Simulation summary

Compound & Space group & System & Theory & Energy of substitution [eV] \\
\hline
CsVCl6 (cesium vanadium chloride) & F-43m, No. 216 & Mo substituting for vanadium, 1 in 4 & optPBE-vdW & 0.83 \\
Ti3TaRu2 intermetallic & P4/mmm, No. 123 & Zr substituting for Ta, 1 in 4 & r2SCAN & 0.15 \\